DFT results

## zinc-blende GaSb [F-43m], vanadium (V, which isn't a vacancy) on Ga's site, in its lowest form at each charge
hybrid DFT (HSE06) results
remark: not checked against measurements
CTL (0/-1) referenced to the valence band edge, cell volume changed hydrostatically by -1.5%: 0.557 eV
CTL (0/-1) referenced to the valence band edge, cell volume changed hydrostatically by +1.5%: 0.537 eV
(0/-1) transition level above the valence band maximum under -2% biaxial (001) in-plane strain, for the lowest-energy orientation: 0.455 eV
(0/-1) transition level above the valence band maximum under +2% biaxial (001) in-plane strain, for the lowest-energy orientation: 0.346 eV
(0/-1) charge transition level above the VBM at -1% strain under uniaxial stress along [110], most favorable defect orientation: 0.478 eV
(0/-1) charge transition level above the VBM at +1% strain under uniaxial stress along [110], most favorable defect orientation: 0.476 eV

## Si, Sb–N complex (Sb_Si–N_i), lowest-energy configuration for each charge state
hybrid DFT (HSE06) results
CTL (+1/0) referenced to the valence band edge, cell volume changed hydrostatically by -1.5%: 0.433 eV
CTL (+1/0) referenced to the valence band edge, cell volume changed hydrostatically by +1.5%: 0.400 eV
(+1/0) transition level above the valence band maximum under -2% biaxial (001) in-plane strain, for the lowest-energy orientation: 0.591 eV
(+1/0) transition level above the valence band maximum under +2% biaxial (001) in-plane strain, for the lowest-energy orientation: 0.329 eV
(+1/0) charge transition level above the VBM at -1% strain under uniaxial stress along [110], most favorable defect orientation: 0.440 eV
(+1/0) charge transition level above the VBM at +1% strain under uniaxial stress along [110], most favorable defect orientation: 0.361 eV

## beta-Ga2O3 [C2/m], Fe on Ga's site next to Zr on Ga's site, in its lowest form at each charge
hybrid DFT (HSE06) results
remark: the supercell may bias an open shell's anisotropy; not checked against measurements
CTL (+1/0) referenced to the valence band edge, cell volume changed hydrostatically by -1.5%: 3.218 eV
CTL (+1/0) referenced to the valence band edge, cell volume changed hydrostatically by +1.5%: 3.122 eV
ε(+1/0) − E_VBM at -2% biaxial (001) strain: 3.201 eV
ε(+1/0) − E_VBM at +2% biaxial (001) strain: 3.008 eV
Fermi level above EV at which the stable charge state changes between +1 and 0, at -1% strain under uniaxial stress along [100]: 3.183 eV
Fermi level above EV at which the stable charge state changes between +1 and 0, at +1% strain under uniaxial stress along [100]: 3.156 eV

## indium phosphide InP, In-site Tc, lowest-energy configuration for each charge state
hybrid DFT (HSE06) results
remark: a charge isn't stable at this strain
CTL (+2/+1) referenced to the valence band edge, cell volume changed hydrostatically by -1.5%: -0.011 eV
ε(+2/+1) − E_VBM at -2% biaxial (001) strain: -0.084 eV
ε(+2/+1) − E_VBM at +2% biaxial (001) strain: -0.057 eV
Fermi level above EV at which the stable charge state changes between +2 and +1, at -1% strain under uniaxial stress along [110]: -0.039 eV

## sapphire (Al2O3), C–Zr complex (C_O–Zr_Al), lowest-energy configuration for each charge state
hybrid DFT (HSE06) results
remark: the supercell may bias an open shell's anisotropy; not checked against measurements
CTL (0/-1) referenced to the valence band edge, cell volume changed hydrostatically by -1.5%: 4.594 eV
CTL (0/-1) referenced to the valence band edge, cell volume changed hydrostatically by +1.5%: 4.496 eV
ε(0/-1) − E_VBM at -2% biaxial (001) strain: 4.631 eV
ε(0/-1) − E_VBM at +2% biaxial (001) strain: 4.253 eV
(0/-1) charge transition level above the VBM at -1% strain under uniaxial stress along [100], most favorable defect orientation: 4.560 eV
(0/-1) charge transition level above the VBM at +1% strain under uniaxial stress along [100], most favorable defect orientation: 4.493 eV

## monoclinic HfO2 [P21/c, No. 14], La–Cu complex (La_Hf–Cu_i), lowest-energy configuration for each charge state
hybrid DFT (HSE06) results
remark: the supercell may bias an open shell's anisotropy; not checked against measurements
CTL (+1/0) referenced to the valence band edge, cell volume changed hydrostatically by -1.5%: 2.618 eV
CTL (+1/0) referenced to the valence band edge, cell volume changed hydrostatically by +1.5%: 2.700 eV
ε(+1/0) − E_VBM at -2% biaxial (001) strain: 2.639 eV
ε(+1/0) − E_VBM at +2% biaxial (001) strain: 2.662 eV
Fermi level above EV at which the stable charge state changes between +1 and 0, at -1% strain under uniaxial stress along [100]: 2.629 eV
Fermi level above EV at which the stable charge state changes between +1 and 0, at +1% strain under uniaxial stress along [100]: 2.703 eV

## gallium nitride GaN, Cd–Li complex (Cd_Ga–Li_i), lowest-energy configuration for each charge state
hybrid DFT (HSE06) results
remark: not checked against measurements
CTL (+1/0) referenced to the valence band edge, cell volume changed hydrostatically by -1.5%: 0.075 eV
CTL (+1/0) referenced to the valence band edge, cell volume changed hydrostatically by +1.5%: 0.085 eV
ε(+1/0) − E_VBM at -2% biaxial (001) strain: 0.071 eV
(+1/0) charge transition level above the VBM at -1% strain under uniaxial stress along [100], most favorable defect orientation: 0.049 eV
(+1/0) charge transition level above the VBM at +1% strain under uniaxial stress along [100], most favorable defect orientation: 0.061 eV

## cubic AsB [F-43m, No. 216], B-site Sc, lowest-energy configuration for each charge state
hybrid DFT (HSE06) results
remark: not checked against measurements
CTL (+1/0) referenced to the valence band edge, cell volume changed hydrostatically by -1.5%: 0.124 eV
CTL (+1/0) referenced to the valence band edge, cell volume changed hydrostatically by +1.5%: 0.169 eV
(+1/0) charge transition level above the VBM at -1% strain under uniaxial stress along [110], most favorable defect orientation: 0.043 eV
(+1/0) charge transition level above the VBM at +1% strain under uniaxial stress along [110], most favorable defect orientation: 0.082 eV